Q: What does RPBE give for the B-decorated (001) Σ5 twist GB in BCC W (number of solute atoms per unit GB area = 1.0 nm⁻²) (remark: the same calculation in r2SCAN missed its lab check)?
A: The most negative segregation energy among the sites, from the most stable site in bulk W (negative = attractive) is -4.06 eV.